r2SCAN run on Pb2SSe3Sn2 in I4/mmm (remark: doubtful: the cell and its end members may not have kept one structure) finished: mixing energy relative to PbSnS2 and PbSnSe2 in the Pmm2 structure = 9.719 meV atom⁻¹
BLYP run on (010) B2FeNi surface in Amm2, 7.0 Å film (remark: doubtful) finished: vacuum work function = 4.18 eV
PET-OMat-S (machine-learned potential) run on Al4CuRu in R-3m finished: C44 = 27.73 GPa, ν_VRH = 0.366, speed of sound (longitudinal, polycrystalline) = 5.673 km/s, polycrystalline shear wave velocity = 2.611 km/s, θ_D^el = 343.2 K
r2SCAN run on Hf5N5O2 in C2/m finished: atomic volume = 11.5 Å³/atom
PBEsol run on (100) F2OPbSn surface in Pmmn, 8.0 Å film finished: EA = 3.30 eV
r2SCAN run on Se3SnTeW in C2/m finished: average distance from Te to its 3 nearest neighbors = 2.909 angstrom, average distance from Se to its 3 nearest neighbors = 2.661 angstrom
HSE06@PBE run on ZrNBr in Pmmn, sheet, 1 layer finished: calculated E_g^dir = 3.143 eV
LDA run on (11-20) CCdSiTe surface in R3m, 3.9 Å film finished: VBM depth below vacuum = 5.62 eV
PBEsol run on AuCa2N in P2_1/m, O-on-N substitution (ON), 1 in 8 (remark: doubtful) finished: substitutional energy = -4.30 eV
PBEsol run on ordered Sn0.25Si0.75O2 in P2 finished: atomic volume = 8.7 Å³/atom
LDA run on MnFe2Co4Ni5 in Pmmm finished: D(E) averaged from about 0.4 eV below to about 0.4 eV above E_F = 1.212 states/eV per atom, degree of spin polarisation around E_F = -6.82 %, maximum spin magnetic moment on a single atom = 2.576 μB
PBEsol run on Si4GeC3 in P-43m, neutral Si-on-C antisite, 32-atom cell finished: D(E) averaged from about 0.4 eV below to about 0.4 eV above E_F = 0.126 states/eV per atom
PBEsol run on ZrTiNbN3 in Imm2 finished: lattice parameter a = 3.094 angstrom, lattice constant b = 4.389 angstrom, c-axis lattice parameter = 9.327 angstrom, ρ = 7.186 g/cm^3, average nearest-neighbor distance = 2.156 angstrom, separation of the closest pair of atoms = 2.111 angstrom
PBE run on ordered Ge0.5Si0.5O2 in P2_1 finished: atomic volume = 15.4 Å³/atom
PBE run on gallium monoarsenide in P3m1, Ge-on-Ga substitution (GeGa), 1 in 18 finished: calculated energy gap between occupied and unoccupied states = 0.000 eV
PET-MAD-S 1.6 (machine-learned potential) run on HgMgTe3Zn in P3m1 finished: atomic volume = 32.5 Å³/atom